{"compound": "pyrrole adsorbed on bare Ir(111)", "system": "adsorbed without dissociation, 0.98/nm²", "method": "r2SCAN+rVV10", "remark": "this method missed its lab check", "adsorption energy, defined as E(adsorbate/surface) − E(surface) − E(free adsorbate) [eV]": -2.09}